V3Re (space group No. 225), gap: HSE06 by Meep, on r²SCAN → mask's difference in best focus between two pitches 15.3 nm, contrast of the mask's dense lines 91.3 %
Ag2MgGeSe4 (space group No. 82) by derived from AMSET without the carriers' screening of phonons (r²SCAN's bands fitted to HSE06's, with spin-orbit coupling), and from the phonons' Boltzmann equation (r²SCAN+rVV10) → peak figure of merit with holes at 300 K for the calculated lattice 0.233
Hf2InP (space group P63/mmc) by r²SCAN+rVV10 → bulk modulus 118 GPa
Sn2O3 (space group R-3) by rev-vdW-DF2 → density 5.46 g/cm³, energy above competing phases 43 meV/atom
Zr5Al2C3 (space group R-3m) by r2SCAN → density 5.48 g/cm³, energy above competing phases 32 meV/atom, cohesive energy 6.65 eV/atom, states at Fermi level 0.26 per eV per atom
AgMgInTe3 (space group No. 8) by HSE06 with spin-orbit coupling where it matters, averaged at 300 K, over all directions → mean hole mass in HSE06 0.42 mₑ
TaAl5 (space group P4/nmm) by r²SCAN, for the best-conducting or the mean polarisation (remark: above a zero of ε1 at 0.91 eV that is too damped to count) → energy of the lowest plasmon for the best-conducting or the mean polarisation 17.18 eV
CaGaGe (space group P63/mmc) by r2SCAN → plasma energy in r2SCAN 2.27 eV, resistivity at 300 K of a square wire 8 nm wide in r2SCAN 93.4 μΩ cm, phonon-limited resistivity at 77 K by Ziman's formula in r2SCAN 21.21 μΩ cm, Drude lifetime of the electrons at 300 K in r2SCAN 8.8 fs, rise of the phonon-limited resistivity with temperature at 300 K 0.349 % per K, ratio of the highest to the lowest resistivity by direction in r2SCAN 1.94
Bi14MoO24(110) surface (space group No. 1) by r2SCAN → surface energy 0.25 J/m2
I-copper tungsten sulfide by r²SCAN+rVV10 → volume 21.0 Å³/atom
Cd5Te4S (space group No. 160) by r²SCAN+rVV10 → lattice thermal conductivity along a at 300 K by the Boltzmann equation in r2SCAN 3.27 W/(m K), lattice thermal conductivity along b at 300 K by the Boltzmann equation in r2SCAN 3.27 W/(m K), lattice thermal conductivity along c at 300 K by the Boltzmann equation in r2SCAN 2.62 W/(m K), free path beyond which half of the heat is carried at 300 K by the Boltzmann equation in r2SCAN 101.0 nm, mean lattice thermal conductivity with one isotope of each element at 300 K by the Boltzmann equation in r2SCAN 3.08 W/(m K), share of the heat-carrying phonons' scattering that is by four-phonon collisions at 300 K by the Boltzmann equation in r2SCAN 34.0 %
SiTeS (space group No. 2), temperature: 300 by r²SCAN+rVV10 → lattice thermal conductivity in its best direction at 300 K by the Boltzmann equation in r2SCAN 7.55 W/(m K), mean lattice thermal conductivity with one isotope of each element at 300 K by the Boltzmann equation in r2SCAN 3.29 W/(m K), share of the heat-carrying phonons' scattering that is by four-phonon collisions at 300 K by the Boltzmann equation in r2SCAN 22.4 %, free path beyond which half of the heat is carried at 300 K by the Boltzmann equation in r2SCAN 16.8 nm, lattice thermal conductivity along a at 300 K by the Boltzmann equation in r2SCAN 2.55 W/(m K), lattice thermal conductivity along b at 300 K by the Boltzmann equation in r2SCAN 7.55 W/(m K)